| Crystal | Space group | Method | Remark | Bulk over shear modulus | Longitudinal sound speed [km/s] | Transverse sound speed [km/s] | Mean sound speed [km/s] | Debye temperature [K] | Minimum lattice thermal conductivity [W/(m K)] |
|---|---|---|---|---|---|---|---|---|---|
| CuP4Se3Cl | P21/c | r²SCAN+rVV10 | - | 2.33 | 2.70 | 1.41 | 1.58 | 163 | 0.37 |
| La8RuRh3 intermetallic | C222 | r2SCAN meta-GGA | metallic, and in good metals electrons carry most of the heat | 2.28 | 2.79 | 1.47 | 1.64 | 152 | 0.31 |
| Ga2AsSe4 | P4/nnc | r²SCAN+rVV10 | - | 1.31 | 3.47 | 2.14 | 2.36 | 241 | 0.51 |
| TiTaRu2 | P4/mmm | r2SCAN meta-GGA | metallic, and in good metals electrons carry most of the heat | 2.82 | 5.53 | 2.71 | 3.05 | 367 | 1.0 |
| GdNi5 intermetallic | P6/mmm | r2SCAN meta-GGA | metallic, and in good metals electrons carry most of the heat | 2.13 | 5.32 | 2.86 | 3.19 | 401 | 1.1 |
| magnesium selenite | Pnma | r2SCAN meta-GGA | - | 1.52 | 6.32 | 3.74 | 4.15 | 549 | 1.5 |
| lithium tetrahydroxyborate | Pbca | r2SCAN meta-GGA | - | 1.61 | 6.34 | 3.70 | 4.10 | 621 | 2.0 |
| V6MnGa intermetallic | Pm-3 | r2SCAN meta-GGA | metallic, and in good metals electrons carry most of the heat | 1.72 | 6.61 | 3.78 | 4.20 | 530 | 1.4 |
| Sc2PtGa intermetallic | P21/m | r2SCAN meta-GGA | metallic, and in good metals electrons carry most of the heat | 2.25 | 4.36 | 2.30 | 2.57 | 288 | 0.71 |
| C3H10CdNO7P | Cc | r²SCAN+rVV10 | - | 2.40 | 4.66 | 2.41 | 2.70 | 392 | 1.3 |
| Hf3Co2Cu intermetallic | P4/mmm | r2SCAN meta-GGA | metallic, and in good metals electrons carry most of the heat | 2.01 | 4.43 | 2.42 | 2.70 | 318 | 0.81 |
| Ba2LaAuO6 | Fm-3m | r2SCAN meta-GGA | - | 2.35 | 5.26 | 2.74 | 3.07 | 363 | 0.95 |
| PdPS | Pbcn | r²SCAN+rVV10 | - | 2.18 | 4.70 | 2.51 | 2.80 | 318 | 0.78 |
| BaBe2Si2O7 | Pmn21 | r2SCAN meta-GGA | - | 1.33 | 6.82 | 4.18 | 4.61 | 615 | 1.7 |
| Ba2Ir3 intermetallic | Cmce | r2SCAN meta-GGA | metallic, and in good metals electrons carry most of the heat | 2.80 | 3.18 | 1.56 | 1.76 | 179 | 0.41 |
| barium tin antimonide BaSnSb2 | I4/mcm | r²SCAN+rVV10 | metallic, and in good metals electrons carry most of the heat | 1.72 | 3.23 | 1.85 | 2.05 | 190 | 0.37 |